H-terminated Si(001)-(2×1), band of the bend of SiH bonded to three Si (4 modes per cell) at the reacting site before the step BH3(g) + H* → BH2* + H2(g) (at a surface Si atom), 2.4 nm² cell by r2SCAN+rVV10 (remark: not checked against measurements; this method's intensities are noisy on Si and Ge, and weak ones by twofold or more) -> infrared intensity (per cell, field normal to the surface) 0.5 km/mol
OH-terminated α-cristobalite SiO$_2$(101) with 4.9 single Si-OH groups per nm², band of the bend of OH bonded to Si (mixed with the Si-O stretch of OH bonded to Si; motion of the slab's own bonds; the highest in wavenumber of 3 such; one mode per cell) at the reacting site after the step Hf-O-H* + ZrCl4 → Hf-O-ZrCl3* + HCl (earlier: HfCl4 binds at O-H and loses Cl as HCl, then H2O replaces the grafted group's Cl with OH, releasing HCl (three times)), 1.6 nm² cell by GGA-PBEsol (remark: not checked against measurements; the product may have lower forms; rough, from few k-points) -> infrared intensity (per cell, summed over both in-plane directions) 34 km/mol